Simulation summary

* In5 Rb1 S8 in C2/m, no. 12, As_{S} (site 2 of 4), doped with 12.5% arsenic: HSE06 calculated HOMO-LUMO gap 0.000 eV
* MgCrIn5 in P4/mmm, Cu substituting for Cr, 1 in 4: PBEsol+DMFT largest persistent d-electron local moment in the paramagnet 3.754 μ_B, largest equal-time local magnetic moment of any d shell 3.934 μ_B
* Ca1 Mn1 Sb2 (101) in P4/nmm, no. 129, film thickness 11.9 Å: PBEsol (remark: not the ground state) mean nearest-neighbour (NN) spacing 2.774 Å, slab thickness between the outermost nuclei 10.48 Å, shortest interatomic distance d_min 2.489 Å
* orthorhombic WB (100), film thickness 6.3 Å: HSE06 (remark: doubtful: it includes the strain energy of another functional's geometry) surface energy γ 4.02 J m⁻²